Crystal	Symmetry	Method	Remark	Ratio of bulk to shear moduli (K/G)	Longitudinal speed of sound [km s⁻¹]	Transverse speed of sound [km s⁻¹]	Average speed of sound [km s⁻¹]	Debye temperature [K]	Minimum lattice thermal conductivity [W m-1 K-1]
rhombohedral As1 Mn2 Ni3	No. 166	r²SCAN	metallic, and in good metals electrons carry most of the heat	1.91	5.83	3.24	3.61	461	1.3
hexagonal Au1 Sb1 Y1	No. 194	r²SCAN	metallic, and in good metals electrons carry most of the heat	2.27	3.70	1.95	2.18	223	0.50
triclinic C20H24Mo2N2O8	No. 2	r²SCAN+rVV10	-	1.94	3.46	1.91	2.13	299	0.90
CoIr4Al5	P4/mmm	r²SCAN	metallic, and in good metals electrons carry most of the heat	1.76	5.79	3.29	3.66	463	1.2
monoclinic Ag11 Sr1 Zn1	No. 12	r²SCAN	metallic, and in good metals electrons carry most of the heat	3.42	3.58	1.64	1.85	207	0.54
orthorhombic Cu1 La1 Zn1	No. 51	r²SCAN	metallic, and in good metals electrons carry most of the heat	3.69	3.51	1.57	1.77	189	0.48
cubic Ga7 Pt3	No. 229	r²SCAN	metallic, and in good metals electrons carry most of the heat	2.32	4.40	2.30	2.57	298	0.76
orthorhombic Na2 O4 Pd3	No. 71	r²SCAN	-	2.92	4.95	2.40	2.70	349	1.0
tetragonal Pd1 Pt2 Ti5	No. 115	r²SCAN	metallic, and in good metals electrons carry most of the heat	2.37	5.33	2.77	3.10	369	0.97
orthorhombic K2 P2 Pd1	No. 63	r²SCAN+rVV10	-	1.89	3.87	2.16	2.40	242	0.52
rhombohedral Ba6 Nb4 O18 Sn1	No. 166	r²SCAN	-	1.92	5.80	3.22	3.59	439	1.2
cubic Fe5 Ta1	No. 216	r²SCAN	metallic, and in good metals electrons carry most of the heat	1.72	5.68	3.25	3.61	460	1.2
K2NiMo2O8	Cmce	r²SCAN+U	-	2.13	4.46	2.40	2.68	311	0.78
orthorhombic As1 La2 Sn1	No. 63	r²SCAN+rVV10	metallic, and in good metals electrons carry most of the heat	1.84	4.19	2.35	2.62	249	0.50
tetragonal Au1 Cu2 Pd9	No. 123	r²SCAN	metallic, and in good metals electrons carry most of the heat	3.56	4.48	2.02	2.28	278	0.79
tetragonal Ag4 Al1 La2 Zn3	No. 115	r²SCAN	metallic, and in good metals electrons carry most of the heat	6.00	3.58	1.32	1.50	162	0.45
tetragonal La1 Mn2 P2	No. 139	r²SCAN	metallic, and in good metals electrons carry most of the heat	1.97	4.87	2.68	2.99	336	0.81
cubic Pt1 Sc1 Zn3	No. 221	r²SCAN	metallic, and in good metals electrons carry most of the heat	2.24	4.59	2.43	2.72	321	0.83
hexagonal As4 Co6 Sc1	No. 187	r²SCAN	metallic, and in good metals electrons carry most of the heat	1.94	5.79	3.20	3.56	453	1.2
VPd11	Cmmm	r²SCAN	metallic, and in good metals electrons carry most of the heat	3.07	4.77	2.27	2.56	311	0.86
Mg3SbN	Pm-3m	r²SCAN	-	1.26	6.48	4.02	4.44	520	1.3
orthorhombic B1 Ga1 Mg2 O5	No. 55	r²SCAN	-	1.92	8.43	4.67	5.20	736	2.2
tetragonal B4 Gd1 Rh4	No. 137	r²SCAN	metallic, and in good metals electrons carry most of the heat	2.37	6.25	3.25	3.63	477	1.4
tetragonal Mg1 S5 Sc4	No. 87	r²SCAN	metallic, and in good metals electrons carry most of the heat	1.72	7.21	4.12	4.58	523	1.3
monoclinic As1 Ir1 P1	No. 4	r²SCAN	-	1.48	5.95	3.55	3.92	460	1.1
rhombohedral Ca2 Hf7 O16	No. 148	r²SCAN	-	1.97	6.15	3.38	3.77	488	1.4
rhombohedral neodymium triformate	No. 160	r²SCAN	-	2.53	6.03	3.07	3.44	473	1.4
orthorhombic La2 Mg4 Pt1 Ru1	No. 38	r²SCAN	metallic, and in good metals electrons carry most of the heat	2.21	3.87	2.06	2.30	239	0.54
orthorhombic Ba1 S3 Sn1	No. 62	r²SCAN+rVV10	-	1.87	4.47	2.50	2.78	285	0.63
tetragonal Ag1 Rh1 Zr4	No. 123	r²SCAN	metallic, and in good metals electrons carry most of the heat	2.59	4.86	2.45	2.75	300	0.73
rhombohedral Ca1 In2 O6 Sn1	No. 146	r²SCAN	-	2.42	6.29	3.25	3.64	460	1.3
Y2RhGe	P21/m	r²SCAN	metallic, and in good metals electrons carry most of the heat	2.98	4.43	2.13	2.40	254	0.61